Crystal & Space group & System & Theory & Remark & Enthalpy relative to the P3221 structure [meV/atom] \\
\hline
simple cubic Se & Pm-3m & at 4 GPa & DFT-PBE & doubtful: it includes the strain energy of another functional's geometry & 77.75 \\
wurtzite mercury telluride & - & P = 0.5 GPa & MS2 & - & -20.41 \\